Simulation summary

crystal, symmetry, system, theory, theoretical minimum direct band gap [eV]
3R-AgAlO₂, -, -1% equibiaxial strain in (0001), HSE06, 4.176
CdCl₆NaRbSn, R3, -, r2SCAN+rVV10, 3.186